| Formula | Space group | Functional | Remark | Energy of mixing from ZnO and ZnS in the P63mc structure [meV/atom] |
|---|---|---|---|---|
| Zn8SO7 | P3m1 | r2SCAN-L | doubtful: it includes the strain energy of another functional's geometry | 42.08 |
| Zn2SO | Pmc2_1 | hybrid DFT (HSE06) | - | 75.70 |